Calculated properties

Task: estimate the transition-state theory on r2SCAN+rVV10 result for the reaction [C6H6N]* + HfCpCl3 → Cl* + [C6H6N]Hf(C5H5)Cl2* (HfCpCl3 = trichloro(cyclopentadienyl)hafnium) at a full inhibitor layer of aniline (bound by aniline → C6H6N* + ½ H2; 2.7 per nm²) on bare (110) face of tungsten (1.48 nm² cell, gas at 10 Pa) (remark: not checked against measurements; an unconfirmed saddle; with estimated vibrations).
Answer: log10 of the first-order pre-exponential factor for reaction of the adsorbed species in s⁻¹ at 250 °C 12.2 and log10 of the rate constant from the adsorbed state in s⁻¹ at 250 °C 10.1

Task: estimate the transition-state theory on r2SCAN+rVV10 result for the reaction O-[C3H9Si]* + LaCp3 → O-La(C5H5)2* + [C3H9Si]C5H5 (LaCp3 = tris(cyclopentadienyl)lanthanum) at a full inhibitor layer of (dimethylamino)trimethylsilane (bound by SiMe3(NMe2) + H* → SiC3H9* + C2H7N; 2.5 per nm²), less one molecule per cell, on a-HfO2 (6.7 OH/nm²) (1.19 nm² cell, gas at 10 Pa) (remark: not checked against measurements; a spectator ligand has slipped on or left its metal; one patch of a glass that a learned potential made; with estimated vibrations).
Answer: log10 of the first-order pre-exponential factor for reaction of the adsorbed species in s⁻¹ at 250 °C 13.1 and log10 of the rate constant from the adsorbed state in s⁻¹ at 250 °C -11.8